Computed values

1. SrCu2AlSi (Imm2): r2SCAN ħω_p 5.04 eV, root-mean-square Fermi velocity 6.94 ×10⁵ m/s, product of electrical resistivity ρ and carrier mean free path λ 14.4 ×10⁻¹⁶ Ω m², min. plasma freq. 4.38 eV, Drude plasma energy (maximum over directions) 5.80 eV, ρ × λ (best axis) 12.9 ×10⁻¹⁶ Ω m²
2. tetragonal Co3Ga2 (P4/mmm): r2SCAN (remark: metallic, and in good metals electrons carry most of the heat) B/G 2.51, longitudinal wave velocity 5.54 km/s, shear wave velocity 2.83 km/s, average sound velocity 3.17 km/s, Debye temperature T_D 417 K, κ_L,min 1.2 W m-1 K-1
3. trigonal YMgZn2Ga2 (P-3m1): r2SCAN absolute value of the nuclear quadrupole coupling constant of gallium 35.6 MHz, highest zero-field quadrupole resonance frequency of the Ga nuclei 17.8 MHz
4. trigonal Cs2CaCdI6 (P-3m1): r2SCAN+rVV10 minimum Cd–I interatomic distance 3.00 Å, minimum Ca–I interatomic distance 3.08 Å, minimum Cs–I interatomic distance 4.15 Å
5. rhombohedral LiH3F4 (R-3c): r2SCAN density-of-states mass of conduction electrons 0.62 m0, effective density of states at the conduction band edge at room temperature 1.2e+19 cm^-3, gap to the next-higher conduction band 3.66 eV, hole mass 5.2 m0, hole DOS effective mass 5.2 m0, effective DOS N_v (T = 300 K) 3e+20 cm^-3
6. orthorhombic ZnMn2O4 (zinc manganese oxide) (Fddd): r2SCAN+U minimum Mn–O interatomic distance 1.92 Å, minimum Zn–O interatomic distance 1.97 Å
7. Li3InH6 (P21/c): r2SCAN shifted to the HSE06 gap refractive index for 589 nm light polarised parallel to the b-axis 2.05, refractive index at 589 nm in a direction 27° from the a axis 2.11, refractive index at 589 nm at 61° to the c axis 2.12
8. monoclinic C13H21NO3 (P21): r2SCAN+rVV10 shifted to the HSE06 gap refractive index at 589 nm at 20° to the c axis 1.56, refractive index for 589 nm light polarised parallel to the b-axis 1.61, refractive index at 589 nm in a direction 26° from the a axis 1.62
9. trigonal MgCu2In2 (P-3m1): r2SCAN ε_2 at 3 eV excluding the intraband (Drude) term 18, ε_2 at 5 eV excluding the intraband (Drude) term 4.2
10. orthorhombic RbBF4 (rubidium fluoroborate) (Pnma): HSE06 calculated lowest direct bandgap 10.36 eV, calculated E_gap with SO coupling 10.32 eV
11. tetragonal Mn5Si3 (I4/mcm): r2SCAN ρ × λ (worst axis) 36.5 ×10⁻¹⁶ Ω m², current spin polarization 12 %
12. trigonal Ac2SeS2 (P-3m1): r2SCAN+rVV10 CBM effective mass 0.55 m0
13. hexagonal potassium silicofluoride: r2SCAN mean Bader charge on potassium atoms 0.91 e, mean Bader charge on silicon atoms 3.41 e, mean Bader charge on fluorine atoms -0.87 e
14. orthorhombic CaScGe2 (Amm2): r2SCAN ε_2 at 3 eV excluding the intraband (Drude) term 18, ε_2 at 5 eV excluding the intraband (Drude) term 8.5
15. AgSbF4 (I41md): r2SCAN volume 18.5 Å3/atom
16. trigonal Ni2H (P-3m1): r2SCAN nickel 3d occupation number per atom 8.9, occupied Ni 3d band center relative to the Fermi level -2.00 eV, hydrogen 1s occupation number per atom 1.2, occupied H 1s band center relative to the Fermi level -8.20 eV
17. tetragonal YScCu2 (P4/mmm): r2SCAN ε_1 at 633 nm -1.4, ε″(633 nm) 7.7
18. orthorhombic LaPt4Zn (Cmmm): r2SCAN minimum Pt–Zn interatomic distance 2.63 Å, minimum La–Pt interatomic distance 2.99 Å
19. monoclinic Ba2VSe5 (Cm): r2SCAN+rVV10 ħω_p 1.76 eV, root-mean-square Fermi velocity 4.04 ×10⁵ m/s, product of electrical resistivity ρ and carrier mean free path λ 64.2 ×10⁻¹⁶ Ω m², min. plasma freq. 0.18 eV, Drude plasma energy (maximum over directions) 2.98 eV, ρ × λ (best axis) 22.5 ×10⁻¹⁶ Ω m²
20. BaPdIn2Sn (I4mm): r2SCAN ε_2 at 3 eV excluding the intraband (Drude) term 11, ε_2 at 5 eV excluding the intraband (Drude) term 5.7
21. monoclinic Nb9O21(AsO4) (C2): r2SCAN mean Bader charge on niobium atoms 2.91 e, mean Bader charge on arsenic atoms 2.91 e, mean Bader charge on oxygen atoms -1.16 e
22. Cs2NpS2Cl2 (I4/mmm): r2SCAN+rVV10 cesium 5p occupation number per atom 6.0, mean energy of the filled cesium 5p states measured from the valence band edge -7.95 eV, neptunium 6d occupation number per atom 2.3, neptunium 5f occupation number per atom 3.9, mean energy of the filled neptunium 5f states measured from the valence band edge -0.94 eV, sulfur 3p occupation number per atom 4.7
23. tetragonal Cs2PbAt2Cl2 (I4/mmm): r2SCAN+rVV10 m_e* in the ab plane 0.29 m0, effective mass of electrons along the crystallographic c axis 2.2 m0
24. tetragonal CdCoFeF6 (P42nm): r2SCAN+U formation energy -2.44 eV/atom
25. Fr6PbF8 (R-3): r2SCAN lead 6s occupation number per atom 1.9, mean energy of the filled lead 6s states measured from the valence band edge -4.71 eV, lead 6p occupation number per atom 0.8, mean energy of the filled lead 6p states measured from the valence band edge -2.99 eV, fluorine 2p occupation number per atom 5.8, mean energy of the filled fluorine 2p states measured from the valence band edge -1.72 eV
26. orthorhombic Y3Al3Si2 (Cmcm): r2SCAN calculated energy gap 0.00 eV
27. tetragonal Sr4BiNTe (I4mm): r2SCAN+rVV10 bulk modulus B_0 42 GPa
28. CoSn4 (I41/acd): r2SCAN Fermi-level density of states 0.37 per eV per atom
29. monoclinic Cu2PuBr6 (P21/c): r2SCAN+rVV10 volume magnetization μ_0M 0.18 T
30. Na2SrP4O12 (P4/nbm): r2SCAN m_e* in the ab plane 0.49 m0, effective mass of electrons along the crystallographic c axis 0.56 m0
31. NH4ReCl6 (C2/c): r2SCAN+rVV10 ħω_p 0.94 eV, root-mean-square Fermi velocity 1.35 ×10⁵ m/s, product of electrical resistivity ρ and carrier mean free path λ 81.1 ×10⁻¹⁶ Ω m², min. plasma freq. 0.46 eV, Drude plasma energy (maximum over directions) 1.33 eV, ρ × λ (best axis) 41.8 ×10⁻¹⁶ Ω m²
32. Sr2Zn4Ga (P21/m): r2SCAN zinc 3d occupation number per atom 10, occupied Zn 3d band center relative to the Fermi level -7.46 eV, gallium 4s occupation number per atom 1.7, occupied Ga 4s band center relative to the Fermi level -6.05 eV, gallium 4p occupation number per atom 3.5, occupied Ga 4p band center relative to the Fermi level -1.94 eV